Within r2SCAN+rVV10, octafluorocyclobutane adsorbed on bare Pd(111) (coverage 0.95 per nm², intact) is found to have an E_def(surface) of 0.00 eV, an energy cost of distorting the adsorbate from its free geometry to its adsorbed geometry of 0.01 eV, an interaction energy of adsorbate and substrate frozen in their adsorbed geometries of -0.49 eV and a nonlocal dispersion component of E_ads of -0.38 eV.
Within r2SCAN, a self-supporting film (orientation (001), thickness 1.17 nm) of tantalum monoarsenide (I41md, No. 109) (asymmetric slab of 8 atomic layers, ordered O adlayer (8.4 atoms/nm²) on the Ta-terminated top surface) is found to have a geometry-optimised interlayer separation (layers 1 and 2 from the top) of 1.205 Å, a geometry-optimised interlayer separation (layers 2 and 3 from the top) of 1.904 Å and a geometry-optimised interlayer separation (layers 3 and 4 from the top) of 0.999 Å.